Calculated properties

We ran GGA-PBEsol on Mg2KCsSb2 in No. 99 (remark: doubtful) and found that its orientationally averaged electronic relative permittivity ε_r,∞ is 7.888 and its directionally averaged long-wavelength refractive index is 2.809.
We ran MVS on Ga3P2Bi in No. 156 (in the Ga3P2Sb lattice) and found that its average DOS within approximately ±0.2 eV of the Fermi level is 0.038 states/eV per atom.
When Hg2Pb3Se3Te2 in No. 8 (in the Cd3Hg2Se3Te2 lattice) is calculated with evGW0@r²SCAN, the computed direct gap E_g,dir is 1.329 eV.
When Al3AgAs2Se2 in No. 115 is calculated with PET-OMAD-S (machine-learned potential), the ΔE_f is -0.5 eV per atom.